Calculated properties

According to BEEF-vdW on rescaled rev-vdW-DF2 geometries, Co/Si-terminated CoSi(100) with one Co atom 3.0 Å below the surface replaced by Ga (remark: the same calculation in rev-vdW-DF2 missed its lab check on pure metals; the clean slab may be magnetic; metastable, as a structure with a displaced host atom lies lower) has a substitution energy (Ga taken from gaseous GaH3 minus 3/2 H2, Co returned to ferromagnetic solid Co) of 0.77 eV.
According to r²SCAN+rVV10 on rescaled rev-vdW-DF2 geometries, S occupying a single Si vacancy 3.5 Å below the δ-Ni2Si(100) surface with Ni termination (indexed with b < a < c) (remark: the same calculation in rev-vdW-DF2 missed its lab check on pure metals; the clean slab may be magnetic) has a substitution energy (S taken from gaseous H2S minus H2, Si returned to solid Si) of 1.61 eV.
At the BEEF-vdW on rescaled rev-vdW-DF2 geometries level, stepped Mo(321) with one Mo atom at a depth of 2.3 Å replaced by Ti (remark: the same calculation in rev-vdW-DF2 missed its lab check on pure metals) shows a substitution energy (Ti taken from solid Ti, Mo returned to solid Mo) of -0.91 eV and a segregation energy (from the like site 4.0 Å deep, negative if this site is favored) of -0.10 eV.
At the rev-vdW-DF2 level, C in place of one Ru atom 4.4 Å below the Ru(10-11) surface (C relaxes off the site) (remark: this method missed its lab check on pure metals) shows a substitution energy (C taken from gaseous CH4 minus 2 H2, Ru returned to solid Ru) of 4.54 eV.